| compound | case | functional | remark | result |
|---|---|---|---|---|
| silicon dangling bond with two Si neighbors and one O neighbor, near the interface between Si(001) and HfO2 | 0.4 Å into the Si from interface 1, the upper (001) face of Si against HfO2, total charge 0, reaction: Si-H + NH3 → Si-NH2 + H2 | r2SCAN | one path at one site in one model; not checked against measurements | forward barrier 1.48 eV |
| ordinary Si-N bond near the interface of Si3N4 with Si(001) | 1.8 Å into the amorphous Si3N4 from interface 1, total charge 0, reaction: among the atoms of Si-N + H2O, a step that breaks Si-N and O-H and forms Si-O and N-H | r2SCAN | one path at one site in one model; a more direct path may be much lower; not checked against measurements | forward barrier 1.28 eV; reverse barrier 1.50 eV |
| O vacancy near the HfO2/SiO2/Si0.5Ge0.5(001) interface (Si0.5Ge0.5 strained to Si) | 0.3 Å into the Si0.5Ge0.5 from interface 1, the upper (001) face of Si0.5Ge0.5 against SiO2, total charge 0, reaction: Si-Si + H2O → Si-OH + H-Si | HSE06 | one path at one site in one model; the molecule starts bonded to another atom; not checked against measurements | forward barrier 3.30 eV; reaction energy (final less initial state) 1.68 eV |
| a Si dangling bond (backed by three O) near the interface of SiO2 on Si(001) | 3.1 Å into the amorphous SiO2 from interface 1, total charge 0, reaction: Si-Cl + H2O → Si-OH + HCl | r2SCAN+rVV10 | one path at one site in one model; the top is that of the reactants' approach, before the bond breaks; the reactants have a lower arrangement; not checked against measurements | forward barrier 0.30 eV |
| O vacancy near the interface of SiO2 on polar 4H-SiC surfaces | 5.2 Å into the amorphous SiO2 from interface 1, the Si face, (0001), of 4H-SiC against SiO2, total charge +1, reaction: Si-H-Si → Si-Si + H on a nearby anion | HSE06 | one path at one site in one model; not checked against measurements | forward barrier 2.44 eV |
| near-interface As dangling-bond trap with Al, Ga and In back bonds (one of each) for Al2O3 on As-terminated In0.5Ga0.5As(001) | 1.1 Å into the In0.5Ga0.5As from interface 1, the upper As-terminated (001) face of In0.5Ga0.5As against Al2O3, total charge 0, reaction: among the atoms of As-H + HF, a step that breaks As-H, Al-O and F-H and forms As-As, O-Al, O-Al, Al-O, Al-O and H-H | r2SCAN+rVV10 | one path at one site in one model; a more direct path may be much lower; an end point may not be fully relaxed; may include a change elsewhere in the stack; not checked against measurements | forward barrier 0.03 eV; reverse barrier 1.53 eV |
| threefold-coordinated Si atom bonded to two O and one Si near the interface of SiO2 on Si0.75Ge0.25(110) strained to the in-plane lattice constant of Si | 1.4 Å into the amorphous SiO2 from interface 1, total charge 0, reaction: Si-H + HCl → Si-Cl + H2 | HSE06 | one path at one site in one model; not checked against measurements | forward barrier 1.33 eV |
| undercoordinated In with one dangling bond, two bonds to P and one to O near the interface of Al2O3-capped, In-terminated InP(001) | 0.5 Å into the InP from interface 1, the upper cation-terminated (001) face of InP against Al2O3, total charge -1, reaction: In-H + H in a bond of the channel → bare In + H2 | r2SCAN | one path at one site in one model; the bonds that change differ from those named; not checked against measurements | forward barrier 0.80 eV; reverse barrier 1.22 eV; reaction energy (final less initial state) -0.42 eV |
| ordinary Si-N bond near the interface of Si4O5N2 with Si(001) | 0.9 Å into the Si from interface 1, total charge 0, reaction: Si-N + H2O → Si-OH + H-N | r2SCAN+rVV10 | one path at one site in one model; an end point may not be fully relaxed; not checked against measurements | forward barrier 3.66 eV; reverse barrier 2.19 eV; reaction energy (final less initial state) 1.47 eV |
| a-Al2O3/a-SiO2 interface with a nearby oxygen vacancy | 6.1 Å into the amorphous SiO2 from interface 1, total charge +1, reaction: among the atoms of Si-H-Si, a step that breaks Si-H and forms O-H | HISS | one path at one site in one model; a more direct path may be much lower; may include a change elsewhere in the stack; more than one step, with one saddle converged; a lower spin state wasn't relaxed; not checked against measurements | forward barrier 3.63 eV; reverse barrier 1.20 eV |
| an O vacancy near the interface of Al2O3 on Ge(001) | 6.0 Å into the amorphous Al2O3 from interface 1, the upper (001) face of Ge against Al2O3, total charge +1, reaction: H in the O vacancy → the vacancy + H on a nearby anion | HISS | one path at one site in one model; a route with other bond changes is lower; an end point may not be fully relaxed; more than one step, with one saddle converged; the path dips below its start; not checked against measurements | forward barrier 2.71 eV |
| near-interface V_O, SiO2 on Si-strained Si0.5Ge0.5(001) | 0.9 Å into the Si0.5Ge0.5 from interface 1, total charge 0, reaction: Si-Si + HCl → Si-Cl + H-Si | r2SCAN+rVV10 | one path at one site in one model; not checked against measurements | forward barrier 0.51 eV; reverse barrier 1.81 eV; reaction energy (final less initial state) -1.30 eV |
| threefold-coordinated Ga atom with one dangling bond and three N neighbours, near the interface between SiO2 and the polar faces of GaN | 0.7 Å into the GaN from interface 1, the Ga face, (0001), of GaN against SiO2, total charge 0, reaction: among the atoms of Ga• + H2S, a step that breaks Ga-O, Ga-O and S-H and forms Ga-H and Ga-S | HISS | one path at one site in one model; a more direct path may be much lower; the top is that of the reactants' approach, before the bond breaks; more than one step, with one saddle converged; not checked against measurements | forward barrier 0.57 eV; reverse barrier 1.88 eV |
| •Ge≡Ge3 defect near the HfO2/Ge(001) interface | 0.7 Å into the Ge from interface 2, the lower (001) face of Ge against HfO2, total charge -1, reaction: Ge-H + H in a bond of the channel → bare Ge + H2 | HSE06 | one path at one site in one model; the bonds that change differ from those named; not checked against measurements | forward barrier 0.81 eV; reverse barrier 1.59 eV; reaction energy (final less initial state) -0.79 eV |
| Ge dangling bond with mixed back-bonding (two Si, one Ge) near SiO2-covered relaxed Si0.25Ge0.75(001) | 0.9 Å into the Si0.25Ge0.75 from interface 1, total charge 0, reaction: Ge-H + HF → Ge-F + H2 | RPBE | one path at one site in one model; an end point may not be fully relaxed; not checked against measurements | forward barrier 1.69 eV; reverse barrier 0.88 eV; reaction energy (final less initial state) 0.81 eV |
| trivalent silicon defect bonded to two Si atoms and one O atom near the interface of Al-doped HfO2/SiO2 on Si(001) | 0.4 Å into the Si from interface 4, the lower (001) face of Si against SiO2, total charge 0, reaction: Si• + H2 → Si-H + H | LC-ωPBE | one path at one site in one model; the released atom ends up bonded, not free; an end point may not be fully relaxed; the path dips below its start; the reactants have a lower arrangement; the same calculation in HSE06 missed its lab check | forward barrier 0.72 eV; reaction energy (final less initial state) -0.25 eV |
| Hf2=O• dangling bond near the a-HfO2/1L WS2 interface | 1.5 Å into the amorphous HfO2 from interface 2, total charge 0, reaction: O-H → bare O + H on a nearby anion | RPBE | one path at one site in one model; not checked against measurements | forward barrier 0.44 eV; reverse barrier 0.19 eV; reaction energy (final less initial state) 0.25 eV |
| near-interface O dangling bond back-bonded to three Hf for amorphous HfO2 on monolayer MoS2 | 1.4 Å into the amorphous HfO2 from interface 2, total charge 0, reaction: O-H + H′2 → O-H′ + HH′ | r2SCAN+rVV10 | one path at one site in one model; more than one step, with one saddle converged; not checked against measurements | forward barrier 0.99 eV; reverse barrier 0.99 eV |
| regular Si-N bond near the interface of Si3N4 on the polar faces of Al0.25Ga0.75N | 1.1 Å into the amorphous Si3N4 from interface 2, the N face, (000-1), of Al0.25Ga0.75N against Si3N4, total charge 0, reaction: Si-N + H2O → Si-OH + H-N | RPBE | one path at one site in one model; the bonds that change differ from those named; an end point may not be fully relaxed; may include a change elsewhere in the stack; more than one step, with one saddle converged; not checked against measurements | forward barrier 2.00 eV |
| •N=Si2 center near the Si3N4 interface with polar GaN surfaces | 2.7 Å into the amorphous Si3N4 from interface 1, the Ga face, (0001), of GaN against Si3N4, total charge 0, reaction: N-H + H′2 → N-H′ + HH′ | HSE06 | one path at one site in one model; more than one step, with one saddle converged; only one step of a longer route, starting from an intermediate; not checked against measurements | forward barrier 1.30 eV |
| dangling bond on a Ga atom back-bonded to two Sb and one O, near the interface between Al2O3 and GaSb(001) terminated by Ga | 0.2 Å into the GaSb from interface 1, the upper cation-terminated (001) face of GaSb against Al2O3, total charge +1, reaction: Ga-H + H on an anion → bare Ga + H2 | r2SCAN | one path at one site in one model; the reactants have a lower arrangement; not checked against measurements | forward barrier 0.27 eV; reaction energy (final less initial state) 0.13 eV |